First-principles data

PET-OMAD-S (machine-learned potential) run on InSnGaTe3 [Fmm2] finished: mean atomic volume = 28.2 A^3/atom
PET-OMAD-S (machine-learned potential) run on Ta5Mo4Pt [P4/mmm] finished: mean atomic volume = 16.4 A^3/atom
optB86b-vdW run on Ta3Ru [P4/mmm] finished: mean atomic volume = 16.8 A^3/atom
r2SCAN meta-GGA run on LuScFe4C4 [F222] finished: mean atomic volume = 10.5 A^3/atom
HSE06 hybrid DFT run on Ti4FeRu3Al8 [P-43m] finished: mean atomic volume = 13.9 A^3/atom
PET-OMat-S (machine-learned potential) run on Al8Si [I4/mmm] finished: mean atomic volume = 16.1 A^3/atom
PET-OMAD-S (machine-learned potential) run on LaAgSi [Cmcm] finished: mean atomic volume = 22.4 A^3/atom
optB86b-vdW run on Ta3Os [P4/mmm] finished: mean atomic volume = 16.9 A^3/atom
r2SCAN meta-GGA run on Fe4Sb4Se3S [P1] finished: mean atomic volume = 17.6 A^3/atom
GGA-PBEsol run on HfTa2Nb2 [R-3m] finished: mean atomic volume = 18.2 A^3/atom
GGA-PBEsol run on Ca4In2O [I41/amd] finished: mean atomic volume = 23.2 A^3/atom
MACE-MPA-0 (machine-learned potential) run on Hg2Zn4S2TeSe3 [Cm] finished: mean atomic volume = 25.6 A^3/atom
HSE06+D3 run on WMoSe2Te2 [Cm] finished: mean atomic volume = 22.8 A^3/atom
GGA-PBEsol run on WCr [P4/nmm] finished: mean atomic volume = 13.6 A^3/atom
PET-OMAD-S (machine-learned potential) run on MgHfZrPd [P4mm] finished: mean atomic volume = 19.4 A^3/atom
HSE06 hybrid DFT run on RbCdBiBr6 [P312] finished: mean atomic volume = 39.7 A^3/atom